r2SCAN gives the polar Pca2₁ phase of HfO<sub>2</sub> with 6.25 cat.% Sr and 12.5 cat.% Nb (fully relaxed (zero stress), one Hf<sub>26</sub>Nb<sub>4</sub>Sr<sub>2</sub>O<sub>64</sub> SQS realization, single ferroelectric domain, Voigt axes 1 ∥ long lattice vector and 3 ∥ P counted from fluorite) (remark: not checked against measurements) a d33 piezoelectric coefficient of -0.5 pm/V, a d31 piezoelectric coefficient of -8.4 pm/V, a d32 piezoelectric coefficient of -2.6 pm/V, a d15 piezoelectric coefficient of -4.0 pm/V, a d24 piezoelectric coefficient of 10.0 pm/V and a piezoelectric strain coefficient d33,f of a laterally clamped film, along c of -3.24 pm/V.

r2SCAN predicts that mode I cleavage on (110) in rhodium silicide (space group P2<sub>1</sub>3, no. 198) (B20 structure, interplanar spacing at the cut 0.44 Å, Si termination on each face) has an unrelaxed E<sub>sep</sub> (opening δ = 0.15 Å) of 0.144 J m⁻², an unrelaxed E<sub>sep</sub> (opening δ = 0.3 Å) of 0.481 J m⁻², an unrelaxed E<sub>sep</sub> (opening δ = 0.45 Å) of 0.909 J m⁻², an unrelaxed E<sub>sep</sub> (opening δ = 0.5 Å) of 1.058 J m⁻², an unrelaxed E<sub>sep</sub> (opening δ = 0.6 Å) of 1.357 J m⁻² and an unrelaxed E<sub>sep</sub> (opening δ = 0.8 Å) of 1.913 J m⁻².